Ta2O5 (tantala) (space group I4/mmm) by MACE-MPA-0+D3(BJ) (machine-learned potential) => ΔE relative to C2/m 147.3 meV/atom
Nb-Mn-Fe compound Nb2MnFe (space group P4/mmm) by vdW-DF-C09 => total magnetic moment per atom 0.18 μ_B/atom